{"compound": "interface between NbN and GaN(0001)", "method": "r2SCAN with HSE06 band edges", "remark": "this method failed its lab check", "electron barrier [eV]": 0.80, "hole barrier [eV]": 2.35}
{"compound": "a-Dy0.9Si0.1O1.55/GaN", "method": "r2SCAN with hybrid band edges", "remark": "a learned potential made the glass; this method failed a lab check: barrier for electrons; 4f levels left out", "electron barrier [eV]": 1.385}